Calculated properties

SiO2 on (001) silicon (model 2), Si atom (bonded to 3 O at 1.63 to 1.66 Å and 1 Si at 2.42 Å; 0.0 Å from the defect's centre; at the interface) at a Si dangling bond (backed by two O and one Si) (charge +1; at the interface) in a stack
functional: HSE06 ΔSCF
remark: atoms' shifts narrowly missed their lab check; one small model of the interface; the defect has rebonded away from its first site; the frozen core made Si's shifts 12% too large in test molecules
Si 2p core-level shift relative to the same atom in the defect-free structure: 1.03 eV